First-principles data

crystal, symmetry, system, functional, remark, result
Mg4MnTe4Se, I-4, -, r²SCAN+rVV10, -, vibrational free energy (50 K) 28 meV/atom; vibrational free energy (100 K) 23 meV/atom; vibrational free energy (200 K) 0.0 meV/atom; vibrational free energy (298 K) -34 meV/atom; vibrational free energy (600 K) -181 meV/atom; vibrational free energy (1000 K) -435 meV/atom
alpha-Na2MgPb, -, hole transport, r²SCAN + SOC, "The undoped crystal's own electrons and holes change the coefficient by 10 μV/K or more up to 10²⁰ per cm³ at 300 K, up to 10²⁰ at 600 K and up to 10²⁰ at 900 K, and the second set's often at heavier doping and lower temperature too. Those values, of which some even have their sign reversed, hang on the overlap, and on giving electrons and holes the same relaxation time. r2SCAN can close a real gap. HSE06 gives these bands no gap", Seebeck coefficient at 900 K (doping 1e+18 per cm³) -24 μV/K; Seebeck coefficient at 900 K (doping 1e+19 per cm³) -22 μV/K; Seebeck coefficient at 900 K (doping 1e+20 per cm³) 1 μV/K; Seebeck coefficient at 900 K (doping 1e+21 per cm³) 57 μV/K
DyAg(C2O4)(SO4)·H2O, C2/m, -, r²SCAN and r²SCAN+rVV10, has imaginary modes, electronic permittivity 2.86; refractive index 1.69; birefringence 0.075; reflectance below the gap 0.066; electronic polarisability 17.1 Å³ per formula unit; highest polar longitudinal frequency 3751 cm-1
"dilithium 4,4'-biphenyldicarboxylate (C14H8Li2O4)", -, hole transport, r²SCAN + SOC, "The holes are so heavy that they may hop rather than move in bands, which the calculation assumes", Seebeck coefficient at 600 K (doping 1e+18 per cm³) 748 μV/K; Seebeck coefficient at 600 K (doping 1e+19 per cm³) 549 μV/K; Seebeck coefficient at 600 K (doping 1e+20 per cm³) 350 μV/K; Seebeck coefficient at 600 K (doping 1e+21 per cm³) 147 μV/K
GeNb2O6, R3m, at 300 K, r2SCAN meta-GGA, -, frequency below which heat is carried in 100 nm grains (50%) 60 cm-1; frequency below which heat is carried in 100 nm grains (90%) 221 cm-1
SnS, Cmcm, electrons, HSE06 + SOC, -, highest power factor over relaxation time (300 K) 6.2 ×10¹⁰ W/(m K² s); highest power factor over relaxation time (600 K) 23 ×10¹⁰ W/(m K² s); highest power factor over relaxation time (900 K) 49 ×10¹⁰ W/(m K² s)
La4O4Se3, Amm2, at 300 K, r2SCAN meta-GGA, -, cubic forces at classical thermal displacements percent of harmonic 16; four phonon percent of heat carrying phonons scattering 6; tunnelling percent of conductivity 5
K2NaInP2, Ibam, at 300 K, r²SCAN+rVV10, -, lattice thermal conductivity 2.1 W/(m K); isotopically pure lattice thermal conductivity 2.1 W/(m K); lattice thermal conductivity in 100 nm grains 1.6 W/(m K); lattice thermal diffusivity 1.4 mm²/s; isochoric heat capacity 1.46 MJ/(m³ K); heat capacity weighted anharmonic linewidth percent of frequency 2.2